Calculated properties

- the reaction SiH3N(CH3)2* → N(CH3)2* + SiH3* on Si-terminated Mo3Si(110) precovered with 3.0 CO per nm², 1.35 nm² cell: harmonic transition-state theory on optB88-vdW//rev-vdW-DF2 (remark: the same calculation in rev-vdW-DF2 missed its lab check on clean surfaces' barriers; may be too fast, as any rise to the separated fragments isn't counted) log10 k<sub>fwd</sub> (s⁻¹) at 200 °C -2.3, log10 k<sub>fwd</sub> (s⁻¹) at 300 °C 0.4, log10 k<sub>fwd</sub> (s⁻¹) at 400 °C 2.4, base-10 logarithm of the reaction probability per incident gas molecule at 300 °C, if not blocked by the layer -0.5
- reaction Ru(CH2CHCHCH2)(PhEt)* + O* → Ru(cyclo[C(CHCH3)CHCHCHCHCH])(CH2CHCHCH2)* + OH* on Ru(0001), PhEt: ethylbenzene: harmonic transition-state theory on RPBE//rev-vdW-DF2 (remark: a bond is so stretched that an adsorbate may be little more than its pieces; the barrier may be too low, as DFT didn't follow the whole path; the barrier may be far too high, as the path may not begin at the reactant's lowest pose) log10 of the forward rate constant in site⁻¹ s⁻¹ at 200 °C and unit coverages -5.4, log10 of the forward rate constant in site⁻¹ s⁻¹ at 300 °C and unit coverages -2.3, log10 of the forward rate constant in site⁻¹ s⁻¹ at 400 °C and unit coverages -0.1
- reaction Ir(EtCp)(chd)* + O* → Ir(cyclo[C(CHCH3)CHCHCHCH])(chd)* + OH* on Ir(211) precovered with 7.7 O per nm², 1.82 nm² cell, chd: 1,3-cyclohexadiene: harmonic transition-state theory on r2SCAN+rVV10//rev-vdW-DF2 (remark: the same calculation in rev-vdW-DF2 missed its lab check on clean surfaces' barriers; an adsorbate's ring lies on the surface, and has nearly left its metal; may be too fast, as any rise to the separated fragments isn't counted) log10 of the forward rate constant in site⁻¹ s⁻¹ at 200 °C and unit coverages -6.6, log10 of the forward rate constant in site⁻¹ s⁻¹ at 300 °C and unit coverages -3.1, log10 of the forward rate constant in site⁻¹ s⁻¹ at 400 °C and unit coverages -0.7
- CH<sub>3</sub>CH(CH<sub>3</sub>)OH* dissociation to CH<sub>3</sub>C(CH<sub>3</sub>)OH* + H* on N(CH<sub>3</sub>)<sub>2</sub>/Mo(110) with 4.5 N(CH<sub>3</sub>)<sub>2</sub> species/nm², cell cross-section 1.12 nm^2: harmonic transition-state theory on RPBE//rev-vdW-DF2 (remark: the layer rearranges into a higher form than its reference, and a lower one may exist; may be too fast, as any rise to the separated fragments isn't counted; the reactant is unbound in this method, so this means little) log10 k<sub>fwd</sub> (s⁻¹) at 200 °C -20.9, log10 k<sub>fwd</sub> (s⁻¹) at 300 °C -15.4, log10 k<sub>fwd</sub> (s⁻¹) at 400 °C -11.5